PBEsol gives Ca2Pt3Rh (space group #166) a resistivity times mean free path, ρλ (in the basal plane) of 17.59 10⁻¹⁶ Ω m², a resistivity times mean free path, ρλ (along c) of 19.23 10⁻¹⁶ Ω m², a Poisson's ratio (Hill average) of 0.294, a longitudinal speed of sound in a polycrystal of 4.579 km/s, a transverse speed of sound in a polycrystal of 2.474 km/s and an elastic Debye temperature of 313.7 K.
r2SCAN predicts that CaAlYZn (space group #99) has a resistivity times mean free path, ρλ (in the basal plane) of 16.12 10⁻¹⁶ Ω m² and a resistivity times mean free path, ρλ (along c) of 25.33 10⁻¹⁶ Ω m².
PBEsol predicts that YWB4 (space group #191) has a resistivity times mean free path, ρλ (in the basal plane) of 8.912 10⁻¹⁶ Ω m², a resistivity times mean free path, ρλ (along c) of 13.73 10⁻¹⁶ Ω m², a Poisson's ratio (Hill average) of 0.173, a longitudinal speed of sound in a polycrystal of 7.672 km/s, a transverse speed of sound in a polycrystal of 4.822 km/s and an elastic Debye temperature of 736.8 K.
r²SCAN+rVV10 gives fluorite-type NiSi2 (+3.6% (111) biaxial strain, out-of-plane dimension fixed) a resistivity times mean free path, ρλ (in the basal plane) of 12.42 10⁻¹⁶ Ω m², a resistivity times mean free path, ρλ (along c) of 14.73 10⁻¹⁶ Ω m², an energy relative to the unstrained cell of 37.20 meV/atom and a mean in-plane stress, positive in tension of 11.51 GPa.
PBEsol gives PtPd2In3 (space group P4/mmm) a resistivity times mean free path, ρλ (in the basal plane) of 9.220 10⁻¹⁶ Ω m², a resistivity times mean free path, ρλ (along c) of 10.93 10⁻¹⁶ Ω m², a Poisson's ratio (Hill average) of 0.404, a longitudinal speed of sound in a polycrystal of 3.906 km/s, a transverse speed of sound in a polycrystal of 1.567 km/s and an elastic Debye temperature of 204.6 K.
r2SCAN predicts that Sc2Zn (space group #139) (with the lattice vectors of Hf2Zn) has a resistivity times mean free path, ρλ (in the basal plane) of 21.18 10⁻¹⁶ Ω m² and a resistivity times mean free path, ρλ (along c) of 13.76 10⁻¹⁶ Ω m².
PBEsol gives TiAgZnCd (space group #99) (with the lattice vectors of TiAgZnIn) a resistivity times mean free path, ρλ (in the basal plane) of 9.531 10⁻¹⁶ Ω m² and a resistivity times mean free path, ρλ (along c) of 12.96 10⁻¹⁶ Ω m².
PBEsol predicts that Sc2Ge (space group #129) has a resistivity times mean free path, ρλ (in the basal plane) of 17.94 10⁻¹⁶ Ω m², a resistivity times mean free path, ρλ (along c) of 29.21 10⁻¹⁶ Ω m², a Poisson's ratio (Hill average) of 0.233, a longitudinal speed of sound in a polycrystal of 5.877 km/s, a transverse speed of sound in a polycrystal of 3.467 km/s and an elastic Debye temperature of 421.4 K.
r2SCAN predicts that TaRuGe (space group #187) has a resistivity times mean free path, ρλ (in the basal plane) of 14.02 10⁻¹⁶ Ω m² and a resistivity times mean free path, ρλ (along c) of 6.192 10⁻¹⁶ Ω m².
r2SCAN predicts that Hf2NSe (space group R3m) has a resistivity times mean free path, ρλ (in the basal plane) of 11.43 10⁻¹⁶ Ω m² and a resistivity times mean free path, ρλ (along c) of 9.195 10⁻¹⁶ Ω m².
PBEsol predicts that LaAg3Zn2 (space group P6/mmm) has a resistivity times mean free path, ρλ (in the basal plane) of 18.18 10⁻¹⁶ Ω m², a resistivity times mean free path, ρλ (along c) of 8.306 10⁻¹⁶ Ω m², a Poisson's ratio (Hill average) of 0.316, a longitudinal speed of sound in a polycrystal of 4.071 km/s, a transverse speed of sound in a polycrystal of 2.110 km/s and an elastic Debye temperature of 262.0 K.
PBEsol gives Pt2Au (space group #139) (with the lattice vectors of Pt2Pd) a resistivity times mean free path, ρλ (in the basal plane) of 5.515 10⁻¹⁶ Ω m² and a resistivity times mean free path, ρλ (along c) of 6.468 10⁻¹⁶ Ω m².
PBEsol gives LaCuAuGe2 (space group I-4m2) a resistivity times mean free path, ρλ (in the basal plane) of 18.43 10⁻¹⁶ Ω m², a resistivity times mean free path, ρλ (along c) of 16.64 10⁻¹⁶ Ω m², a Poisson's ratio (Hill average) of 0.325, a longitudinal speed of sound in a polycrystal of 4.130 km/s, a transverse speed of sound in a polycrystal of 2.102 km/s and an elastic Debye temperature of 262.8 K.
r2SCAN gives NbPdAl (space group #107) (with the lattice vectors of NbPdGa) a resistivity times mean free path, ρλ (in the basal plane) of 13.48 10⁻¹⁶ Ω m² and a resistivity times mean free path, ρλ (along c) of 27.13 10⁻¹⁶ Ω m².
PBEsol gives AuAs (space group I4/mmm) (on the lattice of AuSb) a resistivity times mean free path, ρλ (in the basal plane) of 8.164 10⁻¹⁶ Ω m² and a resistivity times mean free path, ρλ (along c) of 14.09 10⁻¹⁶ Ω m².
r2SCAN gives SrMg2Pt (space group #160) a resistivity times mean free path, ρλ (in the basal plane) of 12.76 10⁻¹⁶ Ω m² and a resistivity times mean free path, ρλ (along c) of 20.52 10⁻¹⁶ Ω m².